DFT results

Ba4TeS3 [Cmmm] was studied in r2SCAN+rVV10, where its field gradient Vzz (Te) equals 1.54 ×10²¹ V/m² and its field gradient's asymmetry (Te) equals 0.67.